Calculated properties

Formula & Space group & Method & Mean Bader charge on barium atoms [e] & Mean Bader charge on palladium atoms [e] & Mean Bader charge on zinc atoms [e] \\
\hline
Ba3Pd3Zn & C2/m & DFT (r2SCAN) & 1.14 & -1.14 & -0.01 \\